Computed values

formula, case, theory, remark, "core-level Ga 2p3/2 binding energy (from the vacuum level of the adsorbate-free surface, calibrated to one measured line) [eV]"
clean a-InGaZnO4 slab, "surface Ga atom (bonded to 3 O, and to C of the adsorbate; 1.2 Å below the adsorbate-free surface's top heavy atom) beside intact adsorbed CF2, 0.86 nm⁻² coverage", HSE06 ΔSCF on r2SCAN+rVV10 geometries, "its lab check passed, but had no case like this; one small patch, and a learned potential made the glass; its calibration, in a metal, may not carry over; at best metastable, as a reacted form is lower; a bond of the surface opens", 1123.46